PET-OMAD-S (machine-learned potential) run on B2 LiMg (Pm-3m) (remark: doubtful: the cell and its end members may not have kept one structure) finished: energy of mixing from Li and Mg in the Im-3m structure = -69.73 meV/atom